Computed values

Within r2SCAN meta-GGA, Ga2ZnCu3 (space group P4/mmm) is found to have an enthalpy of formation of -0.04 eV/atom.
When BaSiO3 (P212121) is measured, the formation enthalpy is -1623.6 kJ/mol (298 K). cubic perovskite BaSiO3 was studied in RPA@r2SCAN, where its enthalpy of formation equals -2.80 eV/atom.
Within HSE06 hybrid DFT, CdB2GeO6 (space group R-3) is found to have an enthalpy of formation of -2.02 eV/atom.
Within PET-OMat-S (machine-learned potential), Al8NP7 (space group P-4m2) is found to have an enthalpy of formation of -0.65 eV/atom.
Within DFT (PBEsol), HgTi2 (space group I4/mmm) is found to have an enthalpy of formation of -0.16 eV/atom.
Within SevenNet-0 (machine-learned potential), SnMgBa4 (space group P4/mmm) is found to have an enthalpy of formation of -0.33 eV/atom.
Tl4AsBi3 (space group P-43m) was studied in DFT (PBEsol), where its enthalpy of formation equals 0.23 eV/atom.
ordered Sr0.75Ca0.25AuAs (space group C2/m) was studied in SevenNet-l3i5 (machine-learned potential), where its enthalpy of formation equals -0.92 eV/atom.
Hf2SrPb2O7 (space group I4/mmm) was studied in MS2 (remark: doubtful: it includes the strain energy of another functional's geometry), where its enthalpy of formation equals -2.72 eV/atom.
Al7InN5AsP2 (space group Pm) was studied in TM, where its enthalpy of formation equals -0.63 eV/atom.
Within DFT (PBEsol), In3GaAlAs5 (space group Cm) is found to have an enthalpy of formation of -0.26 eV/atom.
RuLi (space group P-6m2) was studied in r2SCAN meta-GGA, where its enthalpy of formation equals 0.19 eV/atom.
Ni2PtRuGe2 (space group P4mm) was studied in r2SCAN meta-GGA, where its enthalpy of formation equals -0.25 eV/atom.
Within HSE06 hybrid DFT, Al4Co2Mn (space group R-3m) (remark: not the ground state) is found to have an enthalpy of formation of -0.28 eV/atom.
Within RPA@r2SCAN, BSF (space group P21/m) is found to have an enthalpy of formation of -1.56 eV/atom.
HgAl2SeTe3 (space group P1) was studied in HSE06 hybrid DFT, where its enthalpy of formation equals -0.59 eV/atom.
Within r2SCAN meta-GGA, ZrTi2CuO (space group I4/mcm) is found to have an enthalpy of formation of -1.23 eV/atom.
Within PET-MAD-S 1.6 (machine-learned potential), Ir2PdSi2 (space group P-3m1) is found to have an enthalpy of formation of -0.59 eV/atom.
Bi2InAu3 (space group I4/mmm) was studied in optB88-vdW, where its enthalpy of formation equals -0.03 eV/atom.
Within PET-OMat-S (machine-learned potential), AuNbTaHf (space group I4/mmm) is found to have an enthalpy of formation of -0.19 eV/atom.
Within HSE06 hybrid DFT, CGe5Si2 (space group Pmm2) is found to have an enthalpy of formation of 0.27 eV/atom.
Within r2SCAN meta-GGA, VSi3C4 (space group Cm) is found to have an enthalpy of formation of -0.13 eV/atom.
FrAu2CuTe2 (space group C2/m) was studied in r2SCAN meta-GGA, where its enthalpy of formation equals -0.43 eV/atom.
YCaAsS (space group R3m) was studied in PET-OMAD-S (machine-learned potential), where its enthalpy of formation equals -1.83 eV/atom.
KCs2P (space group Fm-3m) was studied in DFT-LDA (remark: doubtful: it includes the strain energy of another functional's geometry), where its enthalpy of formation equals -0.29 eV/atom.
Within MACE-MPA-0 (machine-learned potential), ordered HfPtZn0.25Hg0.75 (space group P-1) (remark: doubtful: it relaxed to a cell whose proportions differ from the given one's by over 8%) is found to have an enthalpy of formation of -0.67 eV/atom.
Ru2SrGeP (space group I4mm) was studied in MS-PBEl, where its enthalpy of formation equals -0.69 eV/atom.
ordered Ge0.5Sn0.5Se (space group P4/mmm) was studied in DFT (PBEsol), where its enthalpy of formation equals -0.31 eV/atom.
Pd3TeSe5 (space group R3) was studied in optB86b-vdW (remark: doubtful: it includes the strain energy of another functional's geometry), where its enthalpy of formation equals -0.30 eV/atom.
Within PET-OMat-S (machine-learned potential), ordered Hf0.5Zr0.5Cr2 (space group F-43m) is found to have an enthalpy of formation of -0.07 eV/atom.
Within DFT (PBEsol), SnRb2BrI3 (space group Immm) is found to have an enthalpy of formation of -1.29 eV/atom.
In3AgP2Se2 (space group P-4m2) was studied in DFT-LDA, where its enthalpy of formation equals -0.26 eV/atom.